First-principles data

La3RhSe2 (I4/mmm), (001) surface, 8.9 Å film; PET-MAD-S 1.6 (machine-learned potential); specific surface energy: 0.46 J/m^2
Si₂GeSn (Fmm2), (010) facet, hydrogen-terminated film, 4.8 Å thick; r2SCAN; surface formation energy with respect to the bulk and H₂ molecules: 0.298 J/m^2
Au₂RhSc (I4/mmm); PBEsol; elastic constant C13: 132.7 GPa; elastic constant C33: 234.4 GPa; elastic constant C44: 88.12 GPa; polycrystalline Poisson's ratio ν (Hill average): 0.318; longitudinal acoustic velocity (polycrystalline average): 4.405 km/s; transverse acoustic velocity vT in polycrystalline form: 2.274 km/s
Al₆Cu₃NiCo₂ (Cm), point defect Zn_{Cu} (site 2 of 3), site fraction 1/9; r2SCAN (remark: doubtful); net spin magnetization integrated over the cell: 3.603 μ_B
BaCa6 (R-3); r2SCAN; DOS near EF (about ±0.2 eV): 1.354 states/eV per atom
Ca2IrB (R3m), neutral B vacancy, 28-atom cell, from the pure elements; PBEsol; E_form: 1.12 eV
InPbCsCl₆ (P312), point defect Sn_{In}, 25% Sn-doped; rev-vdW-DF2; theoretical maximum gap around the Fermi energy: 1.618 eV; theoretical E_LUMO − E_HOMO: 0.216 eV
NbTaHf₂O₈ (Cmm2); r2SCAN; lattice parameter a: 6.832 angstrom; unit-cell edge length b: 6.835 angstrom; c-axis length: 6.286 angstrom
In₃La₁₀Sb₃ (P6̄2m); HSE06; DOS near EF (about ±0.4 eV): 0.841 states/eV per atom
In₃Ir (Cmcm), neutral point defect V_{In} (3-fold site), In-rich environment, 24 atoms per supercell; TM (remark: doubtful: it includes the strain energy of another functional's geometry); E_form: 2.04 eV
Zr2Co2Al (Immm), (010) surface, 7.8 Å film; PBEsol; vacuum work function: 4.31 eV
Ga4Al2PSb5 (P3m1), Ge substituting for Ga (site 4 of 4), 1 in 12; LDA (remark: doubtful: it includes the strain energy of another functional's geometry); substitution energy: 1.05 eV
W₂VGeSi₅ (Fmm2); r2SCAN; lattice parameter a: 4.534 angstrom; unit-cell edge length b: 13.61 angstrom; c-axis length: 7.841 angstrom; ρ_calc: 8.671 g/cm^3; average nearest-neighbor distance ⟨dNN⟩: 2.581 angstrom; shortest interatomic distance: 2.569 angstrom
Cu₂NiPd₃ (P4/mmm), (110) facet, 6.2 Å thick film; HSE06; vacuum work function: 4.72 eV
MoWSe₂Te₂ (Cm), 2D sheet, layer number N = 1; rVV10; theoretical direct band gap: 1.076 eV
CoFe₃ (P4/nmm), (100) facet, 7.0 Å thick film; r2SCAN; vacuum work function: 3.76 eV